Calculated properties

r2SCAN meta-GGA run on Cd2HgSTe2 (I-4m2) finished: hole mass (harmonic mean over directions) = 0.117 m_e
HSEsol+SOC run on Ga1 P1 Se4 (#112), P = 0.5 GPa finished: calculated band gap = 2.31 eV
GFN1-xTB (tight binding) run on S2 Se4 Zr3 (#164) (remark: doubtful: it relaxed to a cell whose proportions differ from the given one's by over 8%) finished: volume = 23.5 Å³/atom
HSE12s run on wolframite InTaO4 (P2/c), -0.5% biaxial strain in the (001) plane finished: calculated band gap = 5.77 eV
HSE06 hybrid DFT run on LiCaN (P42/mmc) finished: calculated band gap = 2.05 eV
r2SCAN meta-GGA run on LiC2HO2 (#2), +3% [100] uniaxial strain, lateral dimensions fixed finished: static dielectric constant = 4.4
HISS run on Al6 Ga2 Gd1 La1 (#38) finished: calculated band gap = 0.00 eV
r2SCAN meta-GGA run on F1 N1 Th1 (#166), (0001) biaxial strain, ε = +1.5% finished: energy relative to the unstrained cell = 5.927 meV/atom, mean in-plane stress, positive in tension = 3.921 GPa
PBEsol+DMFT run on ilmenite-type ZnTiO3 (#148) finished: largest lasting moment of a d shell in the paramagnet = 0.033 μB, largest instantaneous moment of a d shell = 1.173 μB
SCAN+rVV10 run on Ba4H4At3I (I4mm) finished: formation energy = -1.46 eV/atom
HSE06 hybrid DFT run on RhB (P63/mmc) finished: lowest optical phonon at the zone centre (negative if imaginary) = 213.3 cm⁻¹
DFT (PBEsol) run on Au1 I4 K5 (#12) finished: elastic Debye temperature = 123.6 K